DFT results

amorphous In-Ga-Zn oxide (In:Ga:Zn = 2:2:1), Ga atom (with a share of the trapped electrons; neighbours O at 1.89, 1.90 and 1.90 Å; nearest metal In at 2.59 Å; 2.83 Å from the defect) at interstitial H (charge -1; as a hydroxyl; nearest metals Zn at 2.3 Å, Zn at 2.4 Å, Ga at 2.7 Å, Zn at 2.7 Å and Ga at 2.7 Å) by r²SCAN (remark: not checked against measurements; a learned potential made the glass; the structure isn't a minimum in HSE06; metals trap two of the electrons, and in HSE06 such forms are almost never as stable as charge +1; without the cell's charged background, about 0.2 eV higher per unit of positive charge; with the core hole its sign may differ) => initial-state Ga 1s binding-energy shift (relative to its element's mean in the defect-free film) 0.11 eV, initial-state Ga 1s binding-energy shift (relative to the same atom without the defect) 0.00 eV
amorphous InGaZnO$_4$, O atom (bonded to 2 In and 1 Zn; 3.00 Å from the defect) at interstitial H (charge -1; as a hydroxyl; nearest metals Zn at 2.4 Å, Zn at 2.4 Å, Zn at 2.5 Å, In at 2.7 Å and Ga at 2.8 Å) by r²SCAN (remark: not checked against measurements; a learned potential made the glass; metals trap two of the electrons, and in HSE06 such forms are almost never as stable as charge +1; includes a lasting rearrangement of the glass; without the cell's charged background, about 0.2 eV higher per unit of positive charge; with the core hole its sign may differ) => initial-state O 1s binding-energy shift (relative to its element's mean in the defect-free film) -0.42 eV, initial-state O 1s binding-energy shift (relative to the same atom without the defect) 0.20 eV
a-Si:H with 10 at.% H (H$_{12}$Si$_{108}$ model), reaction Si-Si + HF → Si-F + H-Si of one molecule with one Si-Si bond, at one 2.36 Å bond picked as typical, with the attacked Si bonded to 4 Si, and the leaving Si to 4 Si at angles of 88°, 102° and 111° to the bond by r²SCAN+rVV10 (remark: barely checked against measurements; a learned potential made the glass; probably about 0.2 eV too low, to judge by coupled cluster on molecules; the highest of 2 saddles) => activation barrier (from the molecule's lowest state beside the bond) 1.01 eV
w-AlN with 18.8% Si and 6.25% compensating vacancies on the cation sublattice, stress-free, one quasi-random Al36Si9N48 cell, uniform polarization reversal through the layered hexagonal structure by r²SCAN+rVV10 (remark: not checked against measurements) => switching barrier 230.9 meV per formula unit, energy of the reversed state relative to the start, with the dopants left in place 12.7 meV per formula unit, spontaneous polarization (half the charge switched along c) 138.9 μC/cm²
free-standing rutile (P42/mnm) SnO$_2$(001) slab with 11 cation layers, bare by r²SCAN+rVV10 (remark: not checked against measurements) => spacing between cation layers 1 and 2 (counted from the surface, mean of both faces) 1.278 Å, spacing between cation layers 2 and 3 (counted from the surface, mean of both faces) 1.799 Å, spacing between cation layers 3 and 4 (counted from the surface, mean of both faces) 1.502 Å, spacing between cation layers 4 and 5 (counted from the surface, mean of both faces) 1.653 Å, spacing between cation layers 5 and 6 (counted from the surface, mean of both faces) 1.587 Å
monoclinic (P21/c) HfO2 with N on 9.38% of the anion sites and compensating vacancies on 4.69% of the O sites, stress-free, Hf32O55N6 cell by r²SCAN+rVV10 => density 10.105 g/cm³, effective polar phonon frequency 341 cm-1
Li$_3$Pb in No. 225 by RPBE + Boltzmann transport with electron-phonon scattering (remark: the same calculation in r2SCAN missed its lab check on Hall coefficients for a constant mean free path) => ordinary weak-field Hall coefficient at 295 K (negative if electron-like) 3.56 ×10⁻¹⁰ m³/C, phonon-limited Hall mobility at 295 K 21 cm²/(V s)
gas-phase dissociative electron attachment e⁻ + VCl3(NHMe) → VCl2(NHMe) + Cl⁻ by B2GP-PLYP-D3(BJ)//ωB97X-D3(BJ) (remark: not checked against measurements; spin-contaminated) => thermochemical threshold energy at 0 K -0.51 eV
amorphous oxide of In and Ga in the atomic ratio 3:1, In atom (bonded to 5 O; to 6 O without the defect; 2.65 Å from the defect) at an O vacancy (charge 0; the missing O was bonded to 2 In and 2 Ga; nearest metals Ga at 1.8 Å, In at 1.9 Å, Ga at 2.2 Å, In at 2.7 Å and Ga at 3.3 Å) by r²SCAN (remark: not checked against measurements; a learned potential made the glass; it may ionize in a larger cell; with the core hole its sign may differ) => initial-state In 1s binding-energy shift (relative to its element's mean in the defect-free film) 0.06 eV, initial-state In 1s binding-energy shift (relative to the same atom without the defect) 0.02 eV
near-interface Si dangling-bond defect backed by one Si and two O in SiO$_2$ on Si(110), 1.4 Å into the amorphous SiO2 from interface 1, total charge 0, reaction: Si• + H2O → Si-OH + H by r²SCAN + harmonic transition-state theory (remark: one path at one site in one model; the released atom ends up bonded, not free; an end point may not be fully relaxed; more than one step, with one saddle converged; only H's modes are counted; no tunnelling; not checked against measurements) => kinetic isotope effect on the reverse rate, hydrogen over deuterium (at 125 °C) 1.7, kinetic isotope effect on the reverse rate, hydrogen over deuterium (at 400 °C) 1.5
the aqueous cleavage of the Ge-N bond of Ge(OH)3-NHGeH3 (a cluster model of germanium oxynitride) by H3PO4, 3 further explicit waters, etchant at 1 mol/L, associative path by B3LYP-D4/C-PCM (remark: this method missed its lab check) => Gibbs energy rise at 25 °C (between the two points that set ωB97M-V's barrier) 42.8 kJ/mol
single gas-phase pair of neutral Ti and W atoms, lowest electronic state found, head-on collision, by centre-of-mass energy by scalar-relativistic ωB97M-V (remark: not checked against measurements; lacks spin-orbit coupling, which matters here) => distance of closest approach (at 1 eV) 1.658 Å, distance of closest approach (at 3 eV) 1.583 Å, distance of closest approach (at 10 eV) 1.442 Å, distance of closest approach (at 30 eV) 1.267 Å, distance of closest approach (at 100 eV) 1.044 Å
gas-phase dissociative ionization e⁻ + SiMeEt → SiEt⁺ + CH3 + 2 e⁻ by ωB97M-V//ωB97X-D3(BJ) (remark: not checked against measurements) => thermochemical threshold energy at 0 K 9.81 eV
a-SiO$_2$ with an OH site density of 4.1 sites/nm², reaction O-H* + HfCpCl3 → O-Hf(C5H5)Cl2* + HCl (HfCpCl3 = trichloro(cyclopentadienyl)hafnium) at a full inhibitor layer of acetic acid (bound by AcOH + OH* → C2H3O2* + H2O; 3.4 per nm²), 1.45 nm² cell by ωB97M-V//r²SCAN+rVV10 (remark: not checked against measurements; one patch of a glass that a learned potential made; the slab has a lower form) => reaction energy (from the separated reactants to the adsorbed products) 0.42 eV
W(110) (clean surface), tricarbonyl(cycloheptatriene)molybdenum adsorbed on a full inhibitor layer of 3-hexyne (bound by hexyne → C6H9* + ½ H2; 3.4 per nm²), less one molecule per cell,, 1.48 nm² cell, gas at 10 Pa by transition-state theory on rev-vdW-DF2//r²SCAN+rVV10 (remark: not checked against measurements; it binds more strongly between the inhibitors; with estimated vibrations) => log10 of the equilibrium fractional coverage by the intact molecule, ignoring reactions (250 °C) -10.4
dimer-reconstructed Si(100)-(2×1) surface with each dimer atom capped by one Cl, etch step (*Ge)2(*SiCl)SiCl + Cl(g) → (*Ge)2SiCl2 + *SiCl• (Cl• breaking the Si-Si dimer bond; Ge in place of two of the site's Si neighbours), 1.18 nm² cell by HSE06-D3(BJ)//r²SCAN+rVV10 (remark: not checked against measurements; other bonds change too; without the halogen atom's spin-orbit coupling) => reaction energy (from the separated reactants to the product) -1.59 eV
bare m-HfO$_2$($\bar{1}$11), band of the rock of CH3 bonded to Si (mixed with the antisymmetric Si-C stretch of CH3 bonded to Si; the 2nd highest in wavenumber of 3 such; 2 modes per cell) at the reacting site after the step SiMe3(NMe2) → SiMe3* + NMe2*, 1.3 nm² cell by GGA-PBEsol (remark: such values missed their lab check in r2SCAN+rVV10; the product may have lower forms) => harmonic wavenumber (intensity-weighted mean) 731 cm-1
HfZrO4 in Pc, F on O's site, polar orthorhombic phase, Hf and Zr in alternate (001) planes, charge 0, spin 1/2, on the O site with 1 Hf and 2 Zr at a mean 2.11 Å, about C1 symmetry by DD-PBE0 on HSE06 geometries => net spin on all the F atoms 0.02 electrons, net spin on all the Hf atoms 0.12 electrons, net spin on all the O atoms 0.29 electrons, net spin on all the Zr atoms 0.58 electrons
t-Hf$_{0.5}$Zr$_{0.5}$O$_2$ (space group P42/nmc) co-doped with 3.12% Al and 3.12% Y on cation sites plus 1.56% compensating V_O per O site, stress-free, one quasi-random Hf15Zr15AlYO63 cell by r²SCAN+rVV10 (remark: not checked against measurements; the tetragonal cell is distorted, and is tetragonal only on average) => mean optical permittivity 4.82
Ta substituting for Si at the (112)[1-10] symmetric tilt grain boundary in C11b MoSi2, one solute atom per 0.82 nm² by GGA-PBEsol (remark: not checked against measurements; the solute relaxes over 1 Å off that site) => segregation energy from a substitutional site in bulk MoSi2 (negative if bound) (most stable site) -2.27 eV
N absorbed interstitially just beneath the NiAl(110) surface with Al/Ni termination, 1.4 N atoms/nm², most stable site 2.15 to 4.3 Å deep by rev-vdW-DF2 => vibrational frequency of N in the fixed host (lowest of three modes) 392 cm⁻¹, vibrational frequency of N in the fixed host (middle of three modes) 425 cm⁻¹, vibrational frequency of N in the fixed host (highest of three modes) 703 cm⁻¹
amorphous In-Ga-Zn oxide (In:Ga:Zn = 1:2:1), H atom (of a hydroxyl; nearest O at 0.981 and 1.98 Å; its O has Ga at 2.03 Å (which has 5 O), Ga at 2.05 Å (5 O), Zn at 2.22 Å (5 O)) at interstitial H (charge +1; as a hydroxyl; nearest metals Ga at 2.4 Å, Ga at 2.4 Å, Zn at 2.4 Å, Ga at 2.7 Å and Zn at 2.9 Å) by HSE06 on r²SCAN geometries (remark: such values missed their lab check, which had only other elements; a learned potential made the glass) => quadrupole coupling C_Q of ²H 0.246 MHz, field-gradient asymmetry η 0.03
amorphous oxide of Ga and Zn in the atomic ratio 2:1, O atom (bonded to 2 Ga and 2 Zn; 2.60 Å from the defect) at an O vacancy holding one H (charge +1; as H on metal; the missing O was bonded to 3 Ga; nearest metals Ga at 1.9 Å, Ga at 2.4 Å, Ga at 2.6 Å, Ga at 3.0 Å and Zn at 3.3 Å) by LAK on r²SCAN geometries (remark: such values missed their lab check; a learned potential made the glass; includes a lasting rearrangement of the glass) => quadrupole coupling C_Q of ¹⁷O 3.01 MHz
Ti atom adsorbed on the surface of a freestanding 1T-ZrSe$_2$ monolayer by r²SCAN+rVV10 (remark: such values missed their lab check) => transition level above valence band (+2/+1) 0.25 eV, transition level below conduction band (+2/+1) 0.59 eV, transition level relative to the vacuum level (+2/+1) -5.74 eV, transition level above valence band (+1/0) 0.63 eV, transition level below conduction band (+1/0) 0.21 eV, transition level relative to the vacuum level (+1/0) -5.36 eV
reaction AlH2(dmap)* → AlH2* + dmap* on Cu(111), dmap: 1-dimethylamino-2-propoxide by harmonic transition-state theory on optB88-vdW//rev-vdW-DF2 (remark: the same calculation in rev-vdW-DF2 missed its lab check on barriers; only an estimate, as no saddle converged; further bonds break past the saddle) => log10 of the forward rate constant in s⁻¹ (200 °C) -7.8, log10 of the forward rate constant in s⁻¹ (300 °C) -4.2, log10 of the forward rate constant in s⁻¹ (400 °C) -1.7, log10 of the backward rate constant in s⁻¹ (300 °C, per site at unit coverages) 6.7, log10 of the reaction probability per collision from the gas (300 °C) -8.1
a-InGaZnO (In:Ga:Zn = 5:1:3), O atom (bonded to 3 In and 1 Zn at 2.12 to 2.20 Å), defect-free, quenched sample 1 by r²SCAN (remark: such values missed their lab check; a learned potential made the glass) => quadrupole coupling C_Q of ¹⁷O 2.90 MHz, field-gradient asymmetry η 0.66
CoSi (cobalt monosilicide) in No. 198, (201) facet, outer planes as cut: Co/Co/Co/Co at depths of 0.0/0.2/0.6/0.7 Å by rev-vdW-DF2 (remark: not checked against measurements) => surface energy (at mid-range chemical potentials) 3.3 J/m², surface energy (Si-poor limit) 3.0 J/m², surface energy (Si-rich limit) 3.6 J/m²
Ru(0001) (clean surface), reaction Ru(chd)(CO)3 → C9H7O3Ru* + H* (by C-H scission; Ru(chd)(CO)3 = tricarbonyl(1,3-cyclohexadiene)ruthenium), 1.01 nm² cell by r²SCAN+rVV10 => Bader charge of the reacting C atom at the transition state -0.24 e, Bader charge of the reacting H atom at the transition state 0.01 e
a-TiO$_2$ with an OH site density of 4.1 sites/nm², reaction HfCp2Me2 → Hf(C5H5)2Me* + Me* (HfCp2Me2 = bis(cyclopentadienyl)dimethylhafnium), 1.46 nm² cell, gas at 10 Pa by transition-state theory on rev-vdW-DF2//r²SCAN+rVV10 (remark: this method missed its lab check on sticking probabilities; a lower path may exist; one patch of a glass that a learned potential made; the product can fall back, so it assumes a further step that takes 1 s; with estimated vibrations) => log10 of the net rate per site in s⁻¹, ignoring competing reactions (150 °C) -1.8, log10 of the net rate per site in s⁻¹, ignoring competing reactions (250 °C) -4.5, log10 of the net rate per site in s⁻¹, ignoring competing reactions (350 °C) -6.4, log10 of the net rate per site in s⁻¹, ignoring competing reactions (450 °C) -7.7
Al (aluminum) in No. 225, Cu on one Al site paired with S displaced from the center of a second, vacant Al site, 108-site supercell by PBEsol on rescaled r²SCAN geometries (remark: the same calculation in r2SCAN missed its lab check on indium's pairs in Cu and Ag; takes r2SCAN's k-mesh correction, which is too large for this functional; may include binding to the vacancy beside S; may not be converged with the k-mesh) => binding energy (of the most stable configuration found, positive if they attract) 0.124 eV
W_4 cluster on the clean TiC(100) surface, lowest form found, unreacted with the surface by GGA-PBEsol (remark: the same calculation in r2SCAN+rVV10 missed its lab check) => binding energy per atom against isolated adatoms (positive if bound) 1.25 eV, energy per atom relative to the bulk metal 1.98 eV, binding energy per atom against free atoms (positive if bound) 7.16 eV, energy to split into adsorbed clusters of 2 and 2 atoms 4.14 eV
initially bare MgO(100), after adsorbing 8.5 HF per nm², reaction HF(g) → HF(surface, split or whole), 1.41 nm² cell by HSE06//r²SCAN+rVV10 (remark: not checked against measurements; a rebuilt layer, which a real surface needn't reach) => mean reaction energy (from zero up to this coverage) -1.68 eV, mean reaction energy (from 5.7 per nm² up to this coverage) -1.48 eV